{"formula": "bulk crystalline CrF3", "sg": "R-3c", "case": "etch reaction CrF3(s) + Hhfac(g) → CrF2(hfac)(g) + HF(g)", "xc": "HSE06-D3(BJ)//r²SCAN+rVV10", "remark": "only r2SCAN+rVV10 has a lab check's verdict", "overall reaction energy, normalized per atom removed [eV]": 2.85}
{"formula": "GaAs", "sg": "F-43m", "case": "phosphorus on the gallium sublattice at the Ga-core 90° Shockley partial dislocation, Burgers vector 1/6⟨112⟩, line along ⟨110⟩, glide plane (111), core structure: glide set, with the double-period reconstruction, one defect per 16.0 Å of line", "xc": "dielectric-dependent r²SCAN hybrid on r²SCAN geometries", "remark": "the same calculation in r2SCAN missed its lab check in Si; includes the potential of a charged line, which depends on the cell", "defect–dislocation interaction energy at defect charge q = +2, with attraction counted as positive [eV]": 1.83}
{"formula": "the reaction SiH2Br* → SiHBr* + H* on Si-terminated Mo5Si3(110)", "xc": "rev-vdW-DF2", "remark": "not checked against measurements", "reaction energy with each species adsorbed separately [eV]": -0.08}
{"formula": "Ga2O3 in the amorphous state", "case": "O atom (bonded to 3 Ga; 3.24 Å from the defect) at an O vacancy (charge 0; the missing O was bonded to 3 Ga; nearest metals Ga at 1.4 Å, Ga at 1.5 Å, Ga at 2.8 Å, Ga at 3.2 Å and Ga at 3.3 Å)", "xc": "DFT (r2SCAN)", "remark": "not checked against measurements; a learned potential made the glass; with the core hole its sign may differ", "initial-state ΔBE(O 1s) vs. the O mean in the defect-free film [eV]": 0.38, "ΔEB(O 1s, initial state) with respect to the same site in the defect-free cell [eV]": 0.19}